Simulation summary

## Hf-Ru-Al compound Hf6RuAl2 (P-62m), neutral Ru antisite on the Al site, pure-element reservoirs, 27-atom supercell
PET-MAD-S 1.6 (machine-learned potential) results
E_form: 0.47 eV

## V2RhGa (I4/mmm)
PBEsol results
electronic DOS in a window of about ±0.4 eV centered on the Fermi energy: 0.766 states/eV per atom

## V-Rh-Al compound VRh6Al (P4/mmm)
PBEsol results
electronic DOS in a window of about ±0.4 eV centered on the Fermi energy: 0.831 states/eV per atom

## Ni-Al compound NiAl6 (R-3), neutral Ni antisite on the Al site, periodic cell with 63 atoms
LDA results
electronic DOS in a window of about ±0.4 eV centered on the Fermi energy: 0.379 states/eV per atom

## Al-Sn compound AlSn4, (001)-oriented slab, roughly 13 Å in thickness, outermost Sn sites occupied by Pb
r2SCAN results
electronic DOS in a window of about ±0.2 eV centered on the Fermi energy: 0.422 states/eV per atom

## Ba3FeSb2O6 (P-3m1), (10-10) surface, 10.0 Å film
vdW-DF results
remark: not the ground state
net magnetic moment μ: 0.34 μB/atom

## Ti-Ni-Al compound Ti2NiAl (I4/mmm)
PBEsol results
elastic stiffness coefficient c33: 165.0 GPa
elastic stiffness coefficient c44: 102.0 GPa
ν_H: 0.298
v_L (polycrystal): 6.481 km s⁻¹
polycrystalline shear wave velocity: 3.476 km s⁻¹
Debye temperature from elastic constants: 477.1 K

## Nb-Ir-In compound NbIrIn (P-62m)
PBEsol results
elastic stiffness coefficient c33: 323.8 GPa
elastic stiffness coefficient c44: 88.03 GPa
ν_H: 0.308
v_L (polycrystal): 5.029 km s⁻¹
polycrystalline shear wave velocity: 2.650 km s⁻¹
Debye temperature from elastic constants: 343.8 K

## LaAu3Al3 (Pmmn), (010) surface, 10.6 Å film
PBEsol results
electronic DOS in a window of about ±0.2 eV centered on the Fermi energy: 0.506 states/eV per atom

## Sc-Zn-Al compound Sc3Zn4Al2 (C2/m), (001)-oriented surface, 7.3 Å thick film
HSE06 results
vacuum work function: 3.87 eV

## strontium tin oxide Sr2SnO4 (P4_2/ncm), W on the Sn site, 1 out of 4
TASK results
total spin moment m_s of the cell: 2 μB
maximum site-projected spin moment: 1.615 μB

## SrCuZn2Ga (Imm2)
r2SCAN results
electronic DOS in a window of about ±0.2 eV centered on the Fermi energy: 0.472 states/eV per atom

## Ti7Rh (Immm)
MACE-MPA-0 (machine-learned potential) results
lowest q = 0 optical phonon frequency ν_opt (minus sign if imaginary): 57.52 cm⁻¹

## CaFe2SiP (I4mm), neutral missing Si atom, periodic cell with 25 atoms
PBEsol results
electronic DOS in a window of about ±0.4 eV centered on the Fermi energy: 0.728 states/eV per atom
degree of spin polarisation around E_F: -17.66 %
total spin moment m_s of the cell: 5.908 μB
maximum site-projected spin moment: 1.591 μB

## Ag2MnSbSe4 (Pmn2_1), Bi on the Se site (site 1 of 3), x_Bi = 6.25%
PBEsol results
unit cell dimension a: 8.828 Å
b: 6.951 Å
lattice constant c: 6.765 Å
average bond length at the dopant site (4 nearest neighbors): 2.844 Å
relative change in mean atomic volume: 0.503 %

## titanium cobalt phosphide TiCo2P2 (I4/mmm)
r2SCAN results
density ρ: 6.337 g/cm3
mean nearest-neighbour distance: 2.289 Å
average distance from Ti to its 16 nearest neighbors: 2.845 Å

## Ni-Sn compound Ni2Sn (P6_3/mmc)
PBEsol results
atomic volume: 13.5 A^3/atom

## Y-Rh-Ga compound YRh2Ga2, (100)-oriented slab, approximately 8 Å thick, indexed in the ordered unit cell, with Ge on the outermost Ga sites
WC results
vacuum work function: 4.14 eV

## U-Fe-Sn compound U2Fe2Sn (P4/mbm), (100)-oriented surface, 7.2 Å thick film
PBEsol+SOC results
remark: doubtful
net magnetic moment μ: 0.21 μB/atom

## Ge5Si4C(11-20) (R3m), 7.6 Å thick film
LDA results
CBM depth below vacuum: 4.73 eV

## FePd2Cu (I4/mmm), (100) surface, 5.8 Å film
TASK results
calculated VBM–CBM gap: 0.00 eV

## Cd2ZnSeSTe (Cm)
Stillinger-Weber (force field) results
incompressibility: 60 GPa

## PtTeSe4 (P-1), sheet, 1 layer
optB88-vdW results
remark: doubtful
directional harmonic mean hole mass ⟨1/m_h*⟩⁻¹: 1.048 m_0

## copper gallium telluride CuGaTe2 (P3m1)
SCAN results
electronic DOS in a window of about ±0.4 eV centered on the Fermi energy: 0.234 states/eV per atom

## tetragonal scheelite BiVO4
vdW-DF results
calculated widest gap in the density of states around E_F: 2.174 eV
calculated gap between the highest occupied and lowest unoccupied levels: 2.174 eV

## Ga3Al2PSb4 (R3m), (11-20) surface, 6.4 Å film
HISS+SOC results
calculated VBM–CBM gap: 0.75 eV

## niobium oxide NbO (Pm-3m)
PBEsol results
unit cell dimension a: 4.191 Å
experiment: a = 4.211 Å (cubic)

## lanthanum indium silicide La2InSi2 (P4/mbm), Bi on the Si site, 1 out of 12
HSE06 results
electronic DOS in a window of about ±0.4 eV centered on the Fermi energy: 0.367 states/eV per atom

## zirconium vanadium oxide ZrVO4 (P2/c)
PBEsol+DMFT results
largest long-lived d-shell local moment in the paramagnetic state: 0.980 μB
largest equal-time local magnetic moment of any d shell: 1.538 μB

## Pt5Zn2Al (Pbam), (100) surface, 13.5 Å film
r²SCAN+SOC results
remark: doubtful: it includes the strain energy of another functional's geometry
specific surface energy: 1.95 J/m2

## AgCo4MnTe5Se3 (Cm)
r2SCAN results
electronic DOS in a window of about ±0.4 eV centered on the Fermi energy: 0.303 states/eV per atom
degree of spin polarisation around E_F: 23.09 %
maximum site-projected spin moment: 4.026 μB
ΔH_mix relative to AgCo4MnSe8 (F-43m) and AgCo4MnTe8 (F-43m): 20.88 meV atom⁻¹

## Au-Cu-Zn compound Au5Cu6Zn (Immm), (001)-oriented surface, 5.9 Å thick film
PBEsol results
remark: doubtful
electronic DOS in a window of about ±0.2 eV centered on the Fermi energy: 0.390 states/eV per atom